{"formula": "zinc-blende gallium(III) arsenide", "sg": "F-43m", "case": "gallium-site vanadium, charge 0, spin 1, about Td symmetry, nucleus: As with 4 Ga at 2.45 to 2.46 Å, 6.18 Å from the atom with the most spin, mean of 12 alike", "xc": "DD-PBE0 on HSE06 geometries", "C_Q(⁷⁵As) [MHz]": 1.86, "integrated spin magnetization in the atom's Voronoi volume [electrons]": -0.003}